According to PBEsol ΔSCF on r2SCAN+rVV10 geometries, a surface Mo atom (bonded to 10 Mo, and to 3 C of the adsorbate; 0.2 Å above the adsorbate-free surface's top heavy atom) beside intact adsorbed hexafluorobutadiene on bare Mo(110) (coverage 0.89 per nm²) (remark: its lab check passed, but had no case like this; at best metastable, as a reacted form is lower) has an E<sub>B</sub>(Mo 3d5/2) (E<sub>F</sub> = 0, calibrated to one experimental line) of 227.83 eV and a molybdenum 3d5/2 core-electron binding energy shift (ΔCEBE) from the same level in the substrate of -0.07 eV.